First-principles data

We ran LAK ΔSCF on r2SCAN geometries on an O atom (neighbours Ga at 1.93 Å (which has 4 O), Ga at 1.95 Å (3 O), Zn at 2.01 Å (4 O), In at 2.55 Å (6 O); 3.16 Å from the defect) at interstitial H (charge -1; as H on metal; nearest metals Ga at 1.6 Å, Ga at 1.9 Å, Zn at 3.1 Å, In at 3.1 Å and Ga at 3.4 Å) in amorphous In-Ga-Zn oxide (In:Ga:Zn = 2:1:2) (remark: not checked against measurements; a learned potential made the glass; usually not the lowest form at this charge; includes a lasting rearrangement of the glass; without the cell's charged background, about 0.2 eV higher per unit of positive charge) and found that its O 1s core-level binding energy shift relative to the O average in the defect-free film is 0.89 eV.
When the reaction O-Mn(C5H5)* + H2 → O-MnH* + CpH (co-reactant's ligand exchange; following O-H* + MnCp2 → O-Mn(C5H5)* + CpH; the grafted Mn is bonded to one O and one OH of the surface) on α-cristobalite SiO₂(101) terminated by 4.9 non-geminal single silanol groups per nm² (1.63 nm² cell) is calculated with r2SCAN+rVV10 (remark: a second program differs on some of this step's energies; the reference surface isn't in its lowest form; the reference surface relaxed to a lower form), the ΔE_ZPE of the overall reaction, from separated reactants to separated products is 0.15 eV.
We ran r2SCAN on HSE06 geometries on the (V_{P} + Mg_{In}) complex in InP (charge +1, spin 1/2, about C3v symmetry, nucleus: Mg with 3 P at 2.46 Å, part of the defect, 4.65 Å from the atom with the most spin) (remark: this charge is never the stable one) and found that its ²⁵Mg quadrupolar coupling constant CQ is 23.6 MHz and its spin density integrated over the atom's Voronoi cell is 0.044 electrons.
We ran r2SCAN on r2SCAN+rVV10 geometries on a Br atom (bonded to 3 Pt of the surface) of reacted HBr (split into Br (on Pt) and H (on Pt)) on bare Pt(111) surface (coverage 0.94 per nm²) (remark: other products may be lower) and found that its initial-state Bader charge of Br (no core hole) is -0.14 e, its final-state Bader charge of Br, including the core-hole charge is 0.13 e and its Bader electrons gained by the adsorbate upon core-hole creation (overestimates the charge transfer) is 0.73.
When the (V_{O} + Mg_{Zr}) complex in m-ZrO₂ (charge -1, spin 1/2, on the O site with 3 Zr at a mean 2.09 Å, about C1 symmetry, nucleus: Mg with 6 O at 2.04 to 2.36 Å, part of the defect, 4.22 Å from the atom with the most spin) is calculated with PBEsol on HSE06 geometries, the ²⁵Mg quadrupolar coupling constant CQ is 7.45 MHz and the spin density integrated over the atom's Voronoi cell is 0.053 electrons.
We ran rev-vdW-DF2 on the reaction Al(hfac)(CH3)2* → Al(hfac)(CH3)* + CH3* on Rh(100) (hfac: hexafluoroacetylacetonate) and found that its Al-C bond length in the transition state (breaking bond) is 2.77 Å, its rigid-slab imaginary frequency at the first-order saddle point, given as a positive number is 90 cm^-1, its q_ads(TS), net Bader charge is -0.07 e and its ZPE difference between transition state and initial state is -0.03 eV.
When the band of the rock of CH3 bonded to N (the higher in wavenumber of 2 such; 3 modes per cell) at the reacting site after the step O-H* + Hf(NMe2)4 → O-Hf(NMe2)3* + HNMe2 on OH/4H-SiC(0001) (1 ML, Si on-top sites) (1.0 nm² cell) is calculated with r2SCAN+rVV10 (remark: an idealized termination; the product may have lower forms), the lowest harmonic frequency in the band is 1260 cm^-1 and the highest harmonic frequency in the band is 1273 cm^-1.
We ran transition-state theory on rev-vdW-DF2 with r2SCAN+rVV10's prefactor on a lone In adatom on the Ru(0001)-(1×1)-H surface with H at the fcc sites (remark: the same calculation in r2SCAN+rVV10 missed its lab check on barriers; only a scale, as the barrier is under 3 kT) and found that its single-path hopping rate in the most favourable direction at 25 °C is 9.5e+10 s⁻¹, its single-path hopping rate in the most favourable direction at 100 °C is 1.6e+11 s⁻¹, its single-path hopping rate in the most favourable direction at 250 °C is 2.8e+11 s⁻¹ and its single-path hopping rate in the most favourable direction at 400 °C is 3.8e+11 s⁻¹.
When the gas-phase ion-pair formation e⁻ + SnCl2(NMe3) → SnCl(NMe3)⁺ + Cl⁻ + e⁻ is calculated with CCSD(T)//ωB97X-D3(BJ) (remark: not checked against measurements), the thermochemical reaction threshold ΔE(0 K) is 6.55 eV.
We ran optB88-vdW//rev-vdW-DF2 on the reaction SiH3CH3* → SiH2CH3* + H* on Si-terminated CoSi2(111) precovered with 6.3 CH2CHCH2 per nm² (1.12 nm² cell) (remark: not checked against measurements; the surface itself rearranges; the layer rearranges into a higher form than its reference, and a lower one may exist; the search may have missed a lower arrangement of the layer) and found that its reaction energy for separately adsorbed reactants and products is 0.57 eV.
When calcium diffusion via vacancies in PtAl₂ (Fm-3m, #225) (on Al's site, paired with a vacancy of Al) is calculated with PBEsol on r2SCAN geometries (remark: not checked against measurements; activation energies built on it missed their lab check), the barrier to long-range 3D migration is 1.11 eV and the E_saddle,max (solute hops) − E_min (solute–vacancy pair) is 1.11 eV.
We ran r2SCAN+rVV10 on the band of the symmetric C-H stretch of CH3 bonded to Si (3 modes per cell) at the reacting site before the step O-SiMe3* + Al2Me6 → O-Al2Me5* + SiMe4 (earlier: SiMe3(NMe2) binds at O-H and loses NMe2 as HNMe2) on hydroxylated α-Al₂O₃(0001) with a bridging OH density of 15.3 nm⁻² (1.4 nm² cell) and found that its average bond length for the stretching mode is 1.095 Å and its Cartesian force constant of the bonded pair projected onto the bond axis is 29.8 eV/Å².
When an O atom (bonded to 1 Si at 1.64 Å, 1 Hf at 2.16 Å and 1 Zr at 2.21 Å; 3.0 Å from the defect's centre; 0.1 Å into the orthorhombic Hf0.5Zr0.5O2 from the interface) at an O vacancy with added H (charge +1; 0.8 Å into the orthorhombic Hf0.5Zr0.5O2 from the interface) in a stack of (100)-oriented orthorhombic Hf₀.₅Zr₀.₅O₂ on amorphous SiO₂ is calculated with r2SCAN ΔSCF on HSE06 geometries (remark: atoms' shifts narrowly missed their lab check; one small model of the interface; the alloy is an ordered stand-in), the O 1s core-level shift vs. the average line in pristine orthorhombic Hf₀.₅Zr₀.₅O₂ is 0.83 eV.
We ran rev-vdW-DF2 on the band of the symmetric Zn-F stretch of F bonded to three Zn (6 modes per cell) on fluorinated wurtzite ZnO(0001), with 5.6 bridging F per nm² (1.1 nm² cell) (remark: the slab has an unscreened polarization field) and found that its average bond length for the stretching mode is 2.122 Å.
When the gas-phase abstraction Rh(acac)3 + CH3 → Rh(CH3C(O)CHC(CH2)O)(acac)2 + CH4 (acac: acetylacetonate) is calculated with transition-state theory with Eckart tunneling on r2SCAN-D4//ωB97X-D3(BJ) (remark: not checked against measurements), the log10 of the high-pressure-limit rate constant (cm³ molecule⁻¹ s⁻¹) at 100 °C is -15.5, the log10 of the high-pressure-limit rate constant (cm³ molecule⁻¹ s⁻¹) at 200 °C is -15.1, the log10 of the high-pressure-limit rate constant (cm³ molecule⁻¹ s⁻¹) at 300 °C is -14.7 and the log10 of the high-pressure-limit rate constant (cm³ molecule⁻¹ s⁻¹) at 400 °C is -14.4.
We ran PBEsol on Mn at the Σ9 (221)[1-10] symmetric tilt grain boundary in bcc Mo (1.12 solute atoms per nm²) (remark: the same calculation in r2SCAN missed its lab check) and found that its solute segregation energy from its most stable site in bulk Mo to the most favourable segregation site (negative for exothermic segregation) is -1.42 eV.
When an ordered monolayer of the thiol C6H5F9S (R-SH → RS* + ½ H2, R = 1H,1H,2H,2H-perfluorohexyl) on bare Ir(111) (2.24 molecules per nm², 1 per cell) is calculated with BEEF-vdW on rev-vdW-DF2 geometries (remark: not checked against measurements), the substrate workfunction (WF) before SAM deposition is 5.72 eV.
When an O atom (bonded to 4 Zn; 3.21 Å from the defect) at interstitial H (charge +1; as a hydroxyl; nearest metals Zn at 2.2 Å, Zn at 2.3 Å, Zn at 2.4 Å, Zn at 2.5 Å and Zn at 2.6 Å) in amorphous In-Zn-O with In:Zn = 1:5 is calculated with r2SCAN (remark: not checked against measurements; a learned potential made the glass; without the cell's charged background, about 0.2 eV higher per unit of positive charge; with the core hole its sign may differ), the initial-state oxygen 1s core-electron binding energy minus its mean value in the film without defects is 0.44 eV and the initial-state O 1s core-level shift (CLS) from the same atom's binding energy in the pristine structure is -0.11 eV.
We ran optB88-vdW//rev-vdW-DF2 on the reaction Ti(CH3)Cl3* + H* → Ti(CH3)Cl2* + HCl* on Al-terminated γ-TiAl(110) precovered with 8.8 H per nm² (1.37 nm² cell) (remark: the same calculation in rev-vdW-DF2 missed its lab check on clean surfaces' barriers; only an estimate, as no saddle converged) and found that its energy barrier measured from the isolated adsorbed reactants is 2.18 eV and its transition-state energy relative to that on the clean surface, both referenced to the gas phase is 0.04 eV.
When a Ga dangling bond (backed by three As) with added OH near the interface of Al2O3 on In0.5Ga0.5As(110) (1.1 Å into the In0.5Ga0.5As from interface 1, the upper (110) face of In0.5Ga0.5As against Al2O3) is calculated with HSE06 (remark: one site in one model; the passivant also bonds to other atoms), the net magnetic moment (spin only) in charge state 0 is 0.00 Bohr magnetons.
We ran r2SCAN on an O atom (bonded to 1 In and 3 Zn at 2.01 to 2.13 Å) in amorphous 1:1:2 indium-gallium-zinc oxide (defect-free, quenched sample 7) (remark: such values missed their lab check; a learned potential made the glass) and found that its nuclear quadrupole coupling constant C_Q of ¹⁷O is -1.85 MHz and its asymmetry parameter of the nuclear quadrupole interaction is 0.84.
We ran optB88-vdW//rev-vdW-DF2 on the reaction ZrI4* + AlCl3* → AlCl3I* + ZrI3* on Al-terminated D023-ZrAl3(110) (remark: this method puts whole depositions too far uphill) and found that its reaction energy for separately adsorbed reactants and products is 1.09 eV.
When the reaction [Ru(C₅H₇O₂)(H₂O)₄]²⁺ + C₅H₇O₂⁻ ⇌ [Ru(C₅H₇O₂)₂(H₂O)₂]⁺ + 2 H₂O in aqueous solution (ligand, in any protonation state: acetylacetonate) is calculated with PBE0-D3(BJ)/SMD//B3LYP-D4 with 12 explicit outer waters (remark: the same calculation in ωB97M-V/SMD missed its lab check; the method's mean absolute error on like measurements is 3.3 log units), the log K for binding at 25 °C is 14.8.
We ran r2SCAN+rVV10//rev-vdW-DF2 on solid BiNi(thd)2(hfac)3 (molecular crystal, space group P-1, 2 formula units per primitive cell, an ordered model of a disordered crystal) (remark: the same calculation in rev-vdW-DF2 missed its lab check on differences between like compounds) and found that its electronic sublimation energy (no vibrational corrections) is 220.2 kJ mol⁻¹ and its subl. enthalpy (298 K, ΔE_static − 2RT approximation) is 215.2 kJ mol⁻¹.
When a Zn atom (bonded to 4 O; 2.62 Å from the defect) at an O vacancy holding two H (charge +2; as one H on metal and a hydroxyl; the missing O was bonded to 1 Ga and 3 Zn; nearest metals Ga at 1.7 Å, Zn at 2.1 Å, Zn at 2.3 Å, Zn at 2.9 Å and Ga at 3.4 Å) in amorphous Ga-Zn-O with Ga:Zn = 1:2 is calculated with r2SCAN (remark: not checked against measurements; a learned potential made the glass; without the cell's charged background, about 0.2 eV higher per unit of positive charge; with the core hole its sign may differ), the initial-state zinc 1s core-electron binding energy minus its mean value in the film without defects is 0.96 eV and the initial-state Zn 1s core-level shift (CLS) from the same atom's binding energy in the pristine structure is 0.91 eV.
When one impact of a neutral 50 eV Ne atom on clean monoclinic HfO₂(-111) surface (incident along the normal, aimed at a point 0.1 Å from the highest Hf atom, on a line that passes 1.69 Å from O at the top and 0.10 Å from Hf 0.9 Å below the top, slab at 0 K, at the moment of the greatest force on the projectile) is calculated with r2SCAN molecular dynamics (remark: the pseudopotentials make the closest collision's repulsion too high; the total energy wasn't well conserved; one trajectory, not a mean), the projectile kinetic energy is 0.62 eV.
When zinc diffusion via vacancies in TaN (P-62m, #189) (on Ta's site, paired with a vacancy of Ta) is calculated with r2SCAN, the Bader charge on Zn at the saddle point is 0.83 e, the Zn magnetic moment at the saddle point is 0 Bohr magnetons, the relaxation volume ΔV_rel at the transition state is 2.2 Å3 and the minimum Zn-N distance at the transition state is 1.93 Å.
When a Ga atom (with a share of the trapped electrons; neighbours O at 1.90, 1.96 and 1.97 Å; nearest metal Ga at 2.73 Å; 1.25 Å from the defect) at an O vacancy (charge 0; the missing O was bonded to 4 Ga; nearest metals Ga at 1.2 Å, Ga at 1.7 Å, Ga at 2.2 Å, Ga at 2.5 Å and Ga at 3.5 Å) in amorphous Ga2O3 is calculated with r2SCAN (remark: such values missed their lab check; a learned potential made the glass), the ⁷¹Ga QCC (C_Q) is -16.9 MHz and the asymmetry parameter of the nuclear quadrupole interaction is 0.68.
When the (Hᵢ + Zn_{Al}) complex in AlN (net spin 1 μB at charge -1 and 0 μB at charge -2) is calculated with HISS (remark: one charge is never the lowest (negative U); the pair isn't bound at some charges; such values missed their lab check), the vertical emission energy for radiative electron capture at charge state -1 is 1.63 eV, the vertical optical ionization energy, electron to the conduction band, initial charge state -2 is 4.75 eV, the vertical photoluminescence energy for hole capture at charge -2 is 1.87 eV and the vertical hole photoionization energy of the defect in charge state -1 is 4.99 eV.
We ran optB88-vdW//rev-vdW-DF2 on the reaction SiH3CH3* → CH3* + SiH3* on Ni/Si-terminated NiSi(111) precovered with 1.9 Me-amd per nm² (1.54 nm² cell, Me-amd: N,N'-dimethylacetamidinate) (remark: not checked against measurements; the layer rearranges into a higher form than its reference, and a lower one may exist; the search may have missed a lower arrangement of the layer) and found that its reaction energy for separately adsorbed reactants and products is -0.61 eV.
When a Nᵢ center in B-Nb₂O₅ (C2/c, #15) is calculated with r2SCAN with HSE06 band edges (remark: a lower state may be missing; the host's gap is unsure), the E(0/−) - E_VBM is 2.93 eV, the E_CBM - E(0/−) is 1.13 eV, the E(−/3−) - E_VBM is 3.34 eV and the E_CBM - E(−/3−) is 0.72 eV.
When the (Si_{Y} + Si_{Y}) complex in cubic Y₂O₃ (Ia-3, #206) (charge +1, spin 1/2, on the Y site with 6 O at a mean 2.28 Å and the Y site with 6 O at a mean 2.28 Å, about C1 symmetry, nucleus: Si with 4 O at 1.66 to 1.69 Å, part of the defect, 3.78 Å from the atom with the most spin) is calculated with PBEsol on HSE06 geometries (remark: this charge is never the stable one), the spin density integrated over the atom's Voronoi cell is 0.005 electrons.